Simulation summary

When Na₃DyTm₂S₆ (space group C2/m, monoclinic) is calculated with r2SCAN meta-GGA, the me* is 0.54 m₀.